Simulation summary

According to PET-OMat-S (machine-learned potential), orthorhombic Nb-Co-Al compound NbCoAl (Amm2, no. 38) (-0.5% axial strain in the [010] direction) has an E_strained − E_unstrained of 0.319 meV/atom and a uniaxial stress (tension positive) of -1.381 GPa.
At the PET-OMat-S (machine-learned potential) level, cubic Dy-Ir-Ni compound Dy2IrNi (Fm-3m, no. 225) (+1.5% axial strain in the [001] direction) shows an E_strained − E_unstrained of 1.473 meV/atom and a uniaxial stress (tension positive) of 1.598 GPa.
According to MACE-MPA-0 (machine-learned potential), orthorhombic Co-Ni-Cu compound Co2NiCu (Pmm2, no. 25) (under biaxial strain of -3.6% in the (001) plane) has an E_strained − E_unstrained of 31.97 meV/atom and an avg. in-plane stress (+ = tension) of -13.76 GPa.
At the GGA-PBEsol level, hexagonal tantalum niobium phosphide TaNb4P5 (P-6m2, no. 187) ((0001) in-plane biaxial strain of +2%, no out-of-plane cell relaxation) shows an E_strained − E_unstrained of 14.29 meV/atom and an avg. in-plane stress (+ = tension) of 7.273 GPa.
According to PET-OMAD-S (machine-learned potential), YScAl2N4 (Pmm2) (-2.25% biaxial strain in the (100) plane) has an E_strained − E_unstrained of 17.38 meV/atom and an avg. in-plane stress (+ = tension) of -11.80 GPa.
According to SevenNet-l3i5 (machine-learned potential), GaSb (gallium antimonide) (under biaxial strain of +2% in the (001) plane) has an E_strained − E_unstrained of 3.210 meV/atom and an avg. in-plane stress (+ = tension) of 0.868 GPa.
At the PET-OMat-S (machine-learned potential) level, orthorhombic W-Mo compound WMo (Ama2, no. 40) (+1.2% axial strain in the [010] direction) shows an E_strained − E_unstrained of 1.769 meV/atom and a uniaxial stress (tension positive) of 2.922 GPa.
According to PET-OMat-S (machine-learned potential), rhombohedral Ni-Fe compound Ni3Fe (R-3m, no. 166) (under biaxial strain of +3% in the (0001) plane) has an E_strained − E_unstrained of 22.12 meV/atom and an avg. in-plane stress (+ = tension) of 9.974 GPa.
According to GGA-PBE, trigonal AlInPAs (P3m1, no. 156) (under biaxial strain of -2.4% in the (0001) plane) has an E_strained − E_unstrained of 12.84 meV/atom and an avg. in-plane stress (+ = tension) of -3.547 GPa.
According to GGA-PBEsol, delafossite AgInO2 (R-3m) (-3.6% biaxial strain in the (10-10) plane, other dimensions held) has an E_strained − E_unstrained of 44.31 meV/atom and an avg. in-plane stress (+ = tension) of -14.76 GPa.
At the GGA-PBEsol level, monoclinic Ga3In3NAs5 (Pm, no. 6) (+1.6% axial strain in the [001] direction) shows an E_strained − E_unstrained of 2.094 meV/atom and a uniaxial stress (tension positive) of 1.874 GPa.
According to r²SCAN, BaSrTi2O6 (Cm) (+4.5% biaxial strain in the (001) plane, other dimensions held) has an E_strained − E_unstrained of 34.32 meV/atom and an avg. in-plane stress (+ = tension) of 8.203 GPa.
According to r2SCAN+rVV10, PdSeS (P21/c) (+0.5% uniaxial strain along [001]) has an E_strained − E_unstrained of 0.041 meV/atom and a uniaxial stress (tension positive) of 0.124 GPa.
According to GGA-PBE, InGaSb2 (P3m1) (+1.5% shear strain between [11-20] and [1-100]) has an E_strained − E_unstrained of 0.526 meV/atom and a shear stress component of 0.336 GPa.
According to PET-OMat-S (machine-learned potential), tetragonal Ru-Cu-Al compound RuCuAl4 (P4/nmm, no. 129) ((001) in-plane biaxial strain of +2%, no out-of-plane cell relaxation) has an E_strained − E_unstrained of 8.991 meV/atom and an avg. in-plane stress (+ = tension) of 4.098 GPa.
According to GGA-PBEsol, rhombohedral magnesium indium aluminum oxide MgInAlO4 (R3m, no. 160) ((0001) in-plane biaxial strain of +1.6%, no out-of-plane cell relaxation) has an E_strained − E_unstrained of 6.326 meV/atom and an avg. in-plane stress (+ = tension) of 5.745 GPa.
According to MACE-MPA-0 (machine-learned potential), Nb3Cr2N5 (C2/m) (+3.6% biaxial strain in the (100) plane) has an E_strained − E_unstrained of 23.93 meV/atom and an avg. in-plane stress (+ = tension) of 9.849 GPa.
At the PET-MAD-S 1.6 (machine-learned potential) level, rhombohedral tantalum tungsten carbide Ta3W2C5 (R-3m, no. 166) ((0001) in-plane biaxial strain of +3%, no out-of-plane cell relaxation) shows an E_strained − E_unstrained of 37.20 meV/atom and an avg. in-plane stress (+ = tension) of 17.68 GPa.
At the PET-OMat-S (machine-learned potential) level, rhombohedral tantalum niobium carbide Ta4Nb3C7 (R-3m, no. 166) (under biaxial strain of +2% in the (0001) plane) shows an E_strained − E_unstrained of 13.67 meV/atom and an avg. in-plane stress (+ = tension) of 9.628 GPa.
At the GGA-PBE level, Cu2SnS3 (Cc) (-2% biaxial strain in the (001) plane) shows an E_strained − E_unstrained of 6.965 meV/atom and an avg. in-plane stress (+ = tension) of -2.627 GPa.
According to GGA-PBEsol, Nb6As5P (C2) (+3% biaxial strain in the (001) plane) has an E_strained − E_unstrained of 34.92 meV/atom and an avg. in-plane stress (+ = tension) of 10.66 GPa.
At the GGA-PBE level, CuO (P42/mmc) (-4.5% biaxial strain in the (001) plane, other dimensions held) (remark: doubtful) shows an E_strained − E_unstrained of 50.23 meV/atom and an avg. in-plane stress (+ = tension) of -15.62 GPa.
At the PET-OMat-S (machine-learned potential) level, hexagonal Li-Ca-Ga compound LiCaGa (P-6m2, no. 187) (under biaxial strain of -1.6% in the (0001) plane) shows an E_strained − E_unstrained of 2.238 meV/atom and an avg. in-plane stress (+ = tension) of -0.904 GPa.
At the MACE-MPA-0 (machine-learned potential) level, hexagonal La2O3 (P-3m1) (+1% uniaxial strain along [11-20]) shows an E_strained − E_unstrained of 0.279 meV/atom and a uniaxial stress (tension positive) of 0.541 GPa.
At the LDA level, γ-indium monoselenide (R3m, no. 160) (under uniaxial strain of -3% in the [0001] direction, other dimensions fixed) shows an E_strained − E_unstrained of 4.480 meV/atom and a uniaxial stress (tension positive) of -1.544 GPa.
At the CHGNet 0.3.0 (machine-learned potential) level, trigonal Ti3CN2 (P-3m1, no. 164) (under biaxial strain of +1% in the (0001) plane) shows an E_strained − E_unstrained of 2.143 meV/atom and an avg. in-plane stress (+ = tension) of 3.411 GPa.
At the rigid-ion Morse (force field) level, trigonal magnesium zinc oxide MgZnO2 (P3m1, no. 156) ((0001) in-plane biaxial strain of +3%, no out-of-plane cell relaxation) shows an E_strained − E_unstrained of 19.39 meV/atom and an avg. in-plane stress (+ = tension) of 8.132 GPa.
At the PET-MAD-S 1.6 (machine-learned potential) level, trigonal Ga6N5P (P3m1, no. 156) ((0001) in-plane biaxial strain of +3%, no out-of-plane cell relaxation) shows an E_strained − E_unstrained of 24.79 meV/atom and an avg. in-plane stress (+ = tension) of 9.832 GPa.
At the GGA-PBEsol level, monoclinic GeSi2O6 (C2, no. 5) (under biaxial strain of +1% in the (001) plane) shows an E_strained − E_unstrained of 0.292 meV/atom and an avg. in-plane stress (+ = tension) of 0.717 GPa.
At the HSE06 level, SnF2 (P41212) (+1.6% uniaxial strain along [100], other dimensions held) (remark: doubtful: it includes the strain energy of another functional's geometry) shows an E_strained − E_unstrained of 1.043 meV/atom.
At the PET-OMat-S (machine-learned potential) level, a nanosheet of Sn2NbSSe5 (+1% in-plane biaxial strain) shows an E_strained − E_unstrained of 1.627 meV/atom and a mean in-plane stress (σxx + σyy)/2 (negative in compression) of 0.604 N/m.
According to revPBE, monoclinic indium gallium aluminum nitride In4GaAlN6 (Cm, no. 8) (-1% axial strain in the [001] direction) has an E_strained − E_unstrained of 0.727 meV/atom and a uniaxial stress (tension positive) of -1.584 GPa.